Computed values

According to WC, perovskite CoKF3 (remark: doubtful) has a density of states within about 0.4 eV of the Fermi level of 0.770 states/eV per atom.

At the DFT-LDA level, ReMo3S8 [P-6m2, No. 187] (-4.5% uniaxial strain along [1-100], other dimensions held) shows a density of states within about 0.4 eV of the Fermi level of 0.227 states/eV per atom.

According to r²SCAN, PtTiS2Se2 [P3m1, No. 156] has a density of states within about 0.4 eV of the Fermi level of 0.215 states/eV per atom.

According to AM05, CoSi2 [Cmce, No. 64] (on the lattice of CoGe2) has a density of states within about 0.4 eV of the Fermi level of 0.378 states/eV per atom.

According to r²SCAN, Pd7IrGe2Si6 [Pm, No. 6] has a density of states within about 0.4 eV of the Fermi level of 0.243 states/eV per atom.

According to r²SCAN, Ge2SbInTe5 [P3m1] (+2.4% biaxial strain in the (0001) plane, other dimensions held) has a density of states within about 0.4 eV of the Fermi level of 0.226 states/eV per atom.

At the PBE+D3(BJ) level, ReSn2WS8 [P3m1, No. 156] shows a density of states within about 0.4 eV of the Fermi level of 0.210 states/eV per atom.

According to WC, Fe2Mn [C2/m, No. 12] (+2.4% uniaxial strain along [001]) has a density of states within about 0.4 eV of the Fermi level of 1.131 states/eV per atom and a largest spin moment on one atom of 1.522 μB.

At the GGA-PBEsol level, Ta3GeO8 [I-42m, No. 121] (remark: doubtful) shows a density of states within about 0.4 eV of the Fermi level of 0.333 states/eV per atom.

According to optB88-vdW, WIn8SSe6 [P3m1, No. 156] (at 1.5 GPa) has a density of states within about 0.4 eV of the Fermi level of 0.270 states/eV per atom.

According to TPSS, Ru6ZrSi6 [P6/mmm, No. 191] (on the lattice of ZrCo6Si6) has a density of states within about 0.4 eV of the Fermi level of 0.711 states/eV per atom.

At the r²SCAN level, Mo2VReS8 [Pmm2] shows a density of states within about 0.4 eV of the Fermi level of 0.387 states/eV per atom.